According to HSE06 on r²SCAN geometries, a hydroxyl's H at an O vacancy holding two H (charge +2) in a-InGaZnO4 cooled at a rate of 3 × 10¹² K/s (remark: such values missed their lab check, which had only other elements; a learned potential made the glass; some sites include a lasting rearrangement of the glass) has a site-averaged ²H NMR quadrupolar coupling magnitude C_Q (7 sites) of 0.252 MHz, a min abs(C_Q) for ²H over 7 sites of 0.197 MHz, a largest absolute ²H quadrupole coupling constant C_Q among 7 sites of 0.296 MHz and a standard deviation (1σ) of the magnitude of the ²H quadrupolar coupling constant C_Q over 7 sites of 0.033 MHz.